| crystal | space group | functional | volume [Å³ per atom] |
|---|---|---|---|
| C12H19N3O2 | P-1 | r2SCAN+rVV10 | 8.1 |
| FrUSe$_{3}$ | Pm$\bar{3}$m, no. 221 | r2SCAN+rVV10 | 32.8 |
| Sc6Zn3Al | P21/m | r2SCAN meta-GGA | 19.9 |
| KHPo | Pm, no. 6 | r2SCAN+rVV10 | 30.1 |
| NbCoNi$_{6}$ | C2/m, no. 12 | r2SCAN meta-GGA | 11.4 |
| Sr2Ni3Sb4 | P-4m2 | r2SCAN meta-GGA | 23.1 |
| La$_{2}$Ti$_{3}$O$_{9}$ | P$\bar{1}$, no. 2 | r2SCAN meta-GGA | 13.2 |
| CaRh2IrC | P4/mmm | r2SCAN meta-GGA | 14.2 |